Calculations on C_O + H near the interface of amorphous HfO2 on amorphous InGaZnO4 (a-InGaZnO4 side of interface 1, d = 6.7 Å) with TASK (remark: one site in one model; a metastable level in HSE06; the glass itself may hold the carrier; the passivant doesn't stay bonded at the defect; includes a wider rearrangement of the stack; the same calculation in HSE06 missed its lab check) yield an ε(+2/+1) − E_VBM, a-InGaZnO4 of 1.81 eV and an ε(+1/0) − E_VBM, a-InGaZnO4 of 0.92 eV.

With HISS, we obtain for substitutional C on the O site plus added H near the a-SiO2/a-InGaZnO4 heterointerface (interface model 2) (a-InGaZnO4 side of interface 2, d = 3.4 Å) (remark: one site in one model; a metastable level in HSE06; the same calculation in HSE06 missed its lab check) an ε(0/-1) − E_VBM, a-InGaZnO4 of 2.40 eV.

Calculations on N_O + F near the interface of amorphous Al2O3 on amorphous InGaZnO4 (a-InGaZnO4 side of interface 1, d = 2.5 Å) with HISS (remark: one site in one model; a metastable level in HSE06; the same calculation in HSE06 missed its lab check) yield an ε(0/-1) − E_VBM, a-InGaZnO4 of 2.06 eV.